Compound & System & Method & Remark & Result \\
\hline
C vacancy near the interface of SiO2 on 4H-SiC(11-20) & 0.8 Å into the 4H-SiC from interface 2, at a site bonded to 1 O + 3 Si, Fermi level at the VBM of 4H-SiC, against graphite & HISS & one site in one model; a charge may be bound only by the small cell; an unsure charge correction; not checked against measurements & formation energy (charge -3) 9.81 eV \\
amorphous InGaZnO4 (cooled at 3 K/ps) & In atom (neighbours O at 2.10, 2.15, 2.23, 2.32 and 2.50 Å; H at 1.77 Å; nearest metal Zn at 2.78 Å; 1.77 Å from the defect) at an O vacancy holding one H (charge -1; as H on metal; the missing O was bonded to 2 In and 1 Ga; nearest metals Ga at 1.7 Å, In at 1.8 Å, In at 2.2 Å, Ga at 3.3 Å and Zn at 3.5 Å) & LAK on r2SCAN geometries & such values missed their lab check, which had only other elements; a learned potential made the glass; it may ionize in a larger cell; metals trap two of the electrons, and in HSE06 such forms are almost never as stable as charge +1 & quadrupole coupling C_Q of ¹¹⁵In 284 MHz; field-gradient asymmetry η 0.59 \\
the reaction Rh(CH3C(O)CC(CH3)O)(acac)* → Rh(acac)* + CH3C(O)CC(CH3)O* on Al/Rh-terminated RhAl(110) & acac: acetylacetonate & RPBE//rev-vdW-DF2 & this method puts whole depositions too far uphill & reaction energy (each species adsorbed separately) 0.06 eV \\
gas-phase dissociation MeNHNH2 → CH3NHNH + H & parent molecule: methylhydrazine & ωB97M-V//ωB97X-D3(BJ) & not checked against measurements & bond dissociation energy at 0 K 3.38 eV \\
reaction Mo(HN(CH3)2)N* → MoN* + HN(CH3)2* on Mo/N-terminated β-Mo2N(001) & - & harmonic transition-state theory on optB88-vdW//rev-vdW-DF2 & the same calculation in rev-vdW-DF2 missed its lab check on barriers & log10 of the backward rate constant in s⁻¹ (300 °C, per site at unit coverages) 6.4 \\
O-deficient, Ga-doped monoclinic ZrO2 (P21/c), 6.25% of cation sites holding Ga and 1.56% of O sites empty for charge neutrality & clamped to the polar phase's (001) plane at +3% biaxial strain, in its own lowest orientation, one quasi-random Zr30Ga2O63 cell & r2SCAN+rVV10 & not checked against measurements & computed band gap (counting any defect levels) 4.16 eV \\
gas-phase formation of TiHCl3 and BH2Cl from TiCl4 and BH3 via ligand exchange & - & collision-limit rate theory on PW6B95-D3(BJ)//ωB97X-D3(BJ) & not checked against measurements; no saddle was found, and the real rate may be far lower & log10 of an upper bound on the rate constant in cm³ molecule⁻¹ s⁻¹ (100 °C, high-pressure limit) -17.8; log10 of an upper bound on the rate constant in cm³ molecule⁻¹ s⁻¹ (200 °C, high-pressure limit) -15.7; log10 of an upper bound on the rate constant in cm³ molecule⁻¹ s⁻¹ (300 °C, high-pressure limit) -14.3; log10 of an upper bound on the rate constant in cm³ molecule⁻¹ s⁻¹ (400 °C, high-pressure limit) -13.3 \\
formation of [Hg(C2H5NO2)(OH)]⁺ from [Hg(H2O)6]²⁺ and C2H4NO2⁻ with release of 5 H2O in aqueous solution & ligand, in any protonation state: glycinate & LC-ωPBE-D3(BJ)/SMD//B3LYP-D4 with no outer waters & the same calculation in ωB97M-V/SMD missed its lab check; the method's mean absolute error on like measurements is 8.8 log units & log10 of the binding constant at 25 °C 22.9 \\
the reaction SiH3SiH2* → SiH3* + SiH2* on Si-terminated CoSi2(111) & - & harmonic transition-state theory on RPBE//rev-vdW-DF2 & a bond is so stretched that an adsorbate may be little more than its pieces; no saddle was found on the path & log10 of the forward rate constant in s⁻¹ (200 °C) 11.5; log10 of the forward rate constant in s⁻¹ (300 °C) 11.9; log10 of the forward rate constant in s⁻¹ (400 °C) 12.2 \\
Al2O3 (amorphous, 7.2 surface OH per nm²) & N atom (bonded to 2 C, and to Al of the surface) of intact adsorbed imidazole, coverage 0.90 per nm² & r2SCAN+rVV10 & one small patch, and a learned potential made the glass; the surface is metastable, as it has a lower form & shortest bond length N-C 1.32 Å; longest bond length N-C 1.38 Å; bond length N-Al (to the surface) 2.00 Å; height above the adsorbate-free surface's top heavy atom 0.0 Å \\
OH⁺ + Os + 2e⁻ fragmentation channel of gas-phase Os(OH) under electron ionization & - & CCSD(T)//ωB97X-D3(BJ) & not checked against measurements; includes a large, rough spin-orbit shift & thermochemical threshold energy at 0 K 16.44 eV \\
gas-phase EI fragmentation SbCl3(NH3) + e⁻ → [SbCl2(NH3)]⁺ + Cl + 2e⁻ & - & B2GP-PLYP-D3(BJ)//ωB97X-D3(BJ) & not checked against measurements & thermochemical threshold energy at 0 K 9.90 eV \\
1.5×10²¹ cm⁻³ In-doped Si3Ge (P-4m2 host, Ge-site dopant fraction 12.5%) & ordered alloy, periodic array of neutral dopants, at the undoped r2SCAN lattice, site symmetry -42m & r2SCAN & not checked against measurements & mean nearest-neighbor distance of In 2.519 Å; displacement of In from the lattice site 0.00 Å; mean nearest-neighbor distance of the replaced atom in the undoped host 2.396 Å \\
elementary step CH3CO* + * → CH2CO* + H* on Rh(111) & - & harmonic transition-state theory on rev-vdW-DF2 & this method missed its lab check on barriers & log10 of the forward rate constant in s⁻¹ (200 °C) 5.7; log10 of the forward rate constant in s⁻¹ (300 °C) 6.8; log10 of the forward rate constant in s⁻¹ (400 °C) 7.6; log10 of the backward rate constant in s⁻¹ (300 °C, per site at unit coverages) 7.9 \\
gaseous MnOCl & name: chlorooxomanganese & ωB97M-V//ωB97X-D3(BJ) & spin-contaminated & ground-state spin multiplicity 5 \\
Al-terminated D513 Ni2Al3(0001) with a flat, clean surface & cut with its top layer 1.44 Å above the next (Al) layer, primitive surface cell & PBEsol + Boltzmann transport & the same calculation in r2SCAN missed its lab check on pure metals & diffuseness 1 - p of electron scattering (share of drift momentum lost, 0 if specular) 0.079; added resistivity times thickness per surface of a thick film 1.42 μΩ cm nm; diffuseness 1 - p of electron scattering (share of drift momentum lost, 0 if specular) (before relaxation) 0.077; added resistivity times thickness per surface of a thick film (if it were fully diffuse) 18.03 μΩ cm nm \\